Simulation summary

- BeFeNiSi in F-43m, (110) surface, 5.7 Å film: DFT-PBEsol (remark: doubtful) γ<sub>surf</sub> 2.47 J/m2
- orthorhombic TiTaAl<sub>4</sub> in Amm2, No. 38, (010) slab, t<sub>film</sub> = 9.7 Å: DFT-PBEsol γ<sub>surf</sub> 1.96 J/m2